Calculated properties

decomposition of adsorbed AlH(hfac) to adsorbed AlH and adsorbed hfac on Cu(111), hfac: hexafluoroacetylacetonate | rev-vdW-DF2 (remark: a much lower path may exist) | r(Al···O) of the scissile bond in the transition structure 4.12 Å | absolute value of the transition-state imaginary frequency, frozen slab 41 cm^-1 | net atomic Bader charges summed over the adsorbate in the transition state -0.27 e | ΔZPE‡ (forward) -0.11 eV
the reaction Al(hfac)I* → AlI* + hfac* on Al/Cu-terminated θ-CuAl2(101), hfac: hexafluoroacetylacetonate | rev-vdW-DF2 (remark: the surface itself rearranges) | r(Al···O) of the scissile bond in the transition structure 3.00 Å | absolute value of the transition-state imaginary frequency, frozen slab 37 cm^-1 | net atomic Bader charges summed over the adsorbate in the transition state -1.75 e | ΔZPE‡ (forward) -0.05 eV
surface reaction Al(acac)(CH3)2(ads) → Al(CH3)2(ads) + acac(ads) on RuAl(110) with Al/Ru termination, acac: acetylacetonate | rev-vdW-DF2 | r(Al···O) of the scissile bond in the transition structure 3.64 Å | absolute value of the transition-state imaginary frequency, frozen slab 54 cm^-1 | net atomic Bader charges summed over the adsorbate in the transition state -1.13 e | ΔZPE‡ (forward) -0.03 eV